Computed values

Within HSE06, GdNi4Ga2Al in R-3m is found to have an average DOS within approximately ±0.2 eV of the Fermi level of 0.340 states/eV per atom, a spin polarisation near the Fermi level of -23.52 % and a maximum local spin moment of 7.228 μB.
Within SOGGA, CaAgPb2 in P4/nmm (remark: doubtful) is found to have an average DOS within approximately ±0.2 eV of the Fermi level of 0.541 states/eV per atom.